| crystal | case | functional | remark | transition-state energy relative to the separately adsorbed reactants [eV] |
|---|---|---|---|---|
| the reaction Al(CH3)3Cl* + MoCl4* → Al(CH3)2Cl* + Mo(CH3)Cl4* on Mo(321) | - | rev-vdW-DF2 | this method missed its lab check; the barrier may be far too high, as the path may not begin at the reactant's lowest pose; only an estimate, as no saddle converged; further bonds break past the saddle | 1.35 |
| reaction dmpd* + O* → CH3C(CH2)CC(CH2)CH3* + OH* on Ru(10-11) | dmpd: 2,4-dimethylpentadienyl | RPBE//rev-vdW-DF2 | - | 1.43 |
| reaction Rh(acac)(CO)2* + O* → Rh(CO)2* + CH3C(O)2CHC(CH3)O* on Rh(211) | acac: acetylacetonate | r²SCAN+rVV10//rev-vdW-DF2 | the same calculation in rev-vdW-DF2 missed its lab check; the slab's lower magnetic state isn't used | 1.96 |
| CCHCH2CCCH2CH2CHO* + O* → CCHCH2CCCH2CH2CO* + OH* step on the (211) surface of Ir | - | optB88-vdW//rev-vdW-DF2 | the same calculation in rev-vdW-DF2 missed its lab check | 1.78 |